DFT results

| Formula | Symmetry | System | Theory | Remark | Result |
|---|---|---|---|---|---|
| LaY2Pd9 | P4/mmm | - | OFR2 | - | density of states within about 0.4 eV of the Fermi level 0.514 states/eV per atom |
| Ba2BiNbO6 | C2/c | Ge substituting for Bi, 1 in 4 | r²SCAN+rVV10 | - | net spin moment of the cell 1 μB; largest spin moment on one atom 0.148 μB |
| YZnRhGe2 | I-4m2 | - | HSE06 | doubtful: it includes the strain energy of another functional's geometry | formation energy -0.77 eV/atom |
| Ge2PdPtTi2 | Pm | neutral vacancy on the Ge sublattice (V_Ge) (site 7 of 8), 48-atom simulation cell | HSE06 | - | calculated gap between filled and empty levels 0.000 eV |
| LiNa4O4Ru | C2 | - | SevenNet-0 (machine-learned potential) | - | formation energy -1.26 eV/atom |
| Mo6Ta9V | Cm | two widely spaced dopants | r2SCAN | - | shortest distance between the two V atoms 5.253 Å |
| HgGa4P4Se | R3m | (11-20) surface, 7.8 Å film | optB88-vdW | - | calculated smallest direct gap 1.676 eV |
| FeMnNi6 | P4/mmm | neutral vacancy on the Ni sublattice (V_Ni) (next to 4 Mn and 8 Ni), 32-atom supercell, elemental reference states | r2SCAN | doubtful: it includes the strain energy of another functional's geometry | formation energy 1.80 eV |